Calculated properties

| compound | symmetry | system | theory | remark | result | expt. |
|---|---|---|---|---|---|---|
| InLi7O4 | C2/m | - | DFT (PBE) | - | harmonic average of the effective mass of holes over crystal directions 3.365 m0 | - |
| KCuCl2 | P4/mmm | - | AM05 | doubtful | harmonic average of the effective mass of holes over crystal directions 1.504 m0 | - |
| GeSiO4 | I-4 | - | DFT (PBE) | doubtful | harmonic average of the effective mass of holes over crystal directions 5.337 m0 | - |
| AuI | P42/ncm | - | PBE+D3(BJ) | - | harmonic average of the effective mass of holes over crystal directions 0.493 m0 | - |
| LaBiAl2O6 | R3 | - | DFT (LDA) | doubtful | harmonic average of the effective mass of holes over crystal directions 2.403 m0 | - |
| OsSb2 (osmium diantimonide) | Pnnm | +2% uniaxial strain along [100] | DFT (LDA) | doubtful: the gap is so narrow that the bands may be inverted | harmonic average of the effective mass of holes over crystal directions 0.415 m0 | - |
| Cd2Zn3S5 | R3m | - | mBJ | - | harmonic average of the effective mass of holes over crystal directions 0.726 m0 | - |
| CdMg4S3Se2 | R3m | - | DFT (PBEsol) | - | harmonic average of the effective mass of holes over crystal directions 0.588 m0; Voigt–Reuss–Hill shear modulus 16.51 GPa; Young's modulus E in the Hill approximation 44.95 GPa; C11 78.34 GPa; C12 46.20 GPa | - |
| YGaN2 | R-3m | - | WC | - | harmonic average of the effective mass of holes over crystal directions 0.677 m0 | - |
| Sr2HfSnO6 | C2/m | at 12 GPa | mBJ | doubtful | harmonic average of the effective mass of holes over crystal directions 2.381 m0 | - |
| Ge2SSe | - | sheet | WC | - | harmonic average of the effective mass of holes over crystal directions 0.165 m0 | - |
| Sr2BiNbO6 | Amm2 | - | DFT (PBEsol) | - | harmonic average of the effective mass of holes over crystal directions 1.643 m0 | - |
| Pb4Sb2S5Te2 | R-3m | -2.4% uniaxial strain along [1-100], other dimensions held | DFT (r2SCAN) | - | harmonic average of the effective mass of holes over crystal directions 0.119 m0 | - |
| wurtzite CdS | P63mc | +6.75% shear strain between [11-20] and [0001] | DFT (PBE) | - | harmonic average of the effective mass of holes over crystal directions 0.341 m0; strain energy 5.538 meV atom⁻¹; τ 1.005 GPa | unstrained CdS (wurtzite, P63mc): hole mass 0.8 m_e |
| Al2CS | R3m | -1.2% biaxial strain in the (0001) plane | r2SCAN+D3(BJ) | doubtful | harmonic average of the effective mass of holes over crystal directions 0.509 m0 | - |
| TaN (tantalum nitride) | I4_1md | - | DFT (r2SCAN) | - | harmonic average of the effective mass of holes over crystal directions 0.189 m0 | - |